Formula  Space group  Method  Result
RaCuCmO₂(BO₃)  P4bm, #100  r2SCAN  spacing between the uppermost valence band and the next one of like spin 0.33 eV
Rb2CaNiF6  Fm-3m  r²SCAN+U  spacing between the uppermost valence band and the next one of like spin 0.00 eV
Li₄PuO₄  C2/m, #12  r2SCAN  spacing between the uppermost valence band and the next one of like spin 0.12 eV
Cs₂Np₂(PO₄)F₇  P2₁/c, #14  r2SCAN  spacing between the uppermost valence band and the next one of like spin 0.00 eV; magnitude of the VBM offset between spin channels 1.45 eV
Li₈RhO₆  R3̄, #148  r2SCAN  spacing between the uppermost valence band and the next one of like spin 0.09 eV
Na₂PbNiO₄  P2/m, #10  r²SCAN+U  spacing between the uppermost valence band and the next one of like spin 0.25 eV
TlZnCrCl₆  P312, #149  r²SCAN+U+rVV10  spacing between the uppermost valence band and the next one of like spin 0.00 eV
Co₅AlO₈  R3̄m, #166  r²SCAN+U  spacing between the uppermost valence band and the next one of like spin 0.00 eV
Cs₃KMn₂Br₈  P3̄m1, #164  r²SCAN+U+rVV10  spacing between the uppermost valence band and the next one of like spin 0.00 eV
Mg₂TiTa₂O₈  C2/c, #15  r²SCAN+U  spacing between the uppermost valence band and the next one of like spin 0.02 eV
Sc2HfVO6  R3  r²SCAN+U  spacing between the uppermost valence band and the next one of like spin 0.01 eV
Nd₃IrO₇  Pm, #6  r2SCAN  spacing between the uppermost valence band and the next one of like spin 0.05 eV
AgCu₂TeO₆  C2/c, #15  r2SCAN  spacing between the uppermost valence band and the next one of like spin 0.00 eV
Zn₂FeTeO₆  P1, #1  r²SCAN+U  spacing between the uppermost valence band and the next one of like spin 1.09 eV
Li₂ReO₃  R3̄c, #167  r2SCAN  spacing between the uppermost valence band and the next one of like spin 0.00 eV
Na₂FeS₂  Ibam, #72  r2SCAN  spacing between the uppermost valence band and the next one of like spin 0.00 eV